Calculated properties

HfZrGe2As2 (P4mm); DFT-HSE06; bulk modulus K 121 GPa